Computed values

According to GGA-PBEsol, RuSi (ruthenium monosilicide) [Pm$\bar{3}$m] (in shear on (112) along [-1-11], other stresses relaxed) (remark: not checked against measurements; in r2SCAN an instability sets in before the peak) has a γ$_{eng}$ at τ$_{peak}$ of 19.2 %.

According to PBEsol on rescaled r²SCAN geometries, Pt2Si [I4/mmm] (remark: not checked against measurements) has a bulk ballistic conductance per unit area along [110] at 300 K of 0.541 ×10¹⁵ S/m².

At the B3LYP-D4/C-PCM level, the aqueous Si(GeH$_{3}$)(OH)$_{2}$-GeH$_{3}$ + HF reaction (Si–Ge cleavage, SiGe cluster model) (6 further explicit waters, etchant at 1 mol/L, associative path) (remark: this method missed its lab check; ωB97M-V's barriers for Ge and SiGe are far above those from measured etch rates) shows a ΔG at 25 °C from the lower to the upper of the two points defining the ωB97M-V barrier of 60.2 kJ/mol.

According to r2SCAN meta-GGA, the Si-Mg pair (Si$_{\mathrm{Ga}}$–Mg$_{\mathrm{Ga}}$) in wurtzite gallium nitride [P6$_{3}$mc] (charge 0) (remark: such values missed their lab check) has a N 1s initial-state CLS (binding-energy scale, perfect-crystal reference) of one atom at a distance of 1.1 Å from the defect centre of -0.30 eV, an initial-state N 1s core-level shift (CLS) in binding energy vs. pristine bulk, mean over 2 atoms 2.4 Å from the defect centre of 0.40 eV, an initial-state N 1s core-level binding-energy shift relative to the perfect crystal (single atom 2.6 Å from the defect center, lower value of the 2 inequivalent sites at that distance) of -0.82 eV, an initial-state N 1s core-level binding energy shift relative to the pristine crystal for an atom 2.6 Å from the defect center (higher value of 2 inequivalent site types at that distance) of -0.76 eV, a N 1s initial-state CLS (binding-energy scale, perfect-crystal reference) of one atom at a distance of 3.2 Å from the defect centre of 0.41 eV and a N 1s initial-state CLS (binding-energy scale, perfect-crystal reference) of one atom at a distance of 3.5 Å from the defect centre of -0.81 eV.

At the PW6B95-D3(BJ)//ωB97X-D3(BJ) level, the vapor-phase abstraction reaction of SiCl(CH$_{3}$)$_{3}$ with chlorine atoms producing SiCl(CH$_{2}$)(CH$_{3}$)$_{2}$ and HCl (remark: the same calculation in ωB97M-V missed its lab check on activation energies; the saddle lies below the separated products) shows a ΔH‡ (298 K, doublet path, vs. separated reactants) of -18.9 kJ/mol.

According to r²SCAN molecular dynamics, a knocked-on oxygen atom in InGaZnO$_{4}$ (IGZO) (layered, Ga/Zn-ordered structure, axes b < a < c, bonded to 3 In and 1 Zn, 182-atom cell at 0 K, kicked along [0.54 -0.85 1], 38° from pointing at a bonded neighbour, on a line that passes 0.7 Å from the O atom 4.7 Å ahead, one trajectory after a recoil of 18.8 eV) (remark: may be off, as a trajectory didn't conserve energy well) has a recoil atom kinetic energy after 28.63 fs of 4.71 eV, a recoil atom kinetic energy after 41.47 fs of 1.23 eV, a recoil atom kinetic energy after 63.05 fs of 0.39 eV, a recoil atom kinetic energy after 94.76 fs of 0.13 eV, a recoil atom kinetic energy after 138.74 fs of 0.03 eV and a recoil atom kinetic energy after 209.11 fs of 0.18 eV.

According to RPBE//rev-vdW-DF2, the reaction AlH2(Cp)* → AlH(Cp)* + H* on Al-terminated NiAl(100) (remark: this method puts whole depositions too far uphill; an adsorbate's ring lies on the surface, and has nearly left its metal) has a reaction energy at infinite separation of the adsorbed species of -0.06 eV.

At the r²SCAN ΔSCF level, C on Al's site next to La on Al's site in alpha-Al2O3 [R-3c] (charge -1, atom: C with 2 O at 1.36 to 1.38 Å and 1 La at 2.93 Å, part of the defect) (remark: such values missed their lab check; less sure, as charge may have moved towards the hole) shows a C 1s XPS chemical shift vs. C on the Al site (q = +1) of -5.08 eV and a final-state component of the C 1s CLS (vs. C_Al with q = +1) of -0.03 eV.